Simulation summary

PET-OMat-S (machine-learned potential) predicts that Rh2FeTi3 (P4/mmm) has a frequency of the lowest Γ-point optical mode (negative values denote imaginary frequencies) of 64.15 cm⁻¹.